compound  system  method  remark  stable charge state at the a-In2O3 VBM [e]  equilibrium defect charge in the n-type limit, EF = EC of amorphous In2O3 [e]
an O vacancy with 2 Al in place of 2 Hf beside it near the interface of amorphous HfO2 on amorphous In2O3  0.0 Å into the amorphous HfO2 from interface 1  HISS  one site in one model; shallow levels aren't counted; the defect moves or rebonds away from this site; a nearby site is lower; a lower state of another sort isn't counted  2  0.00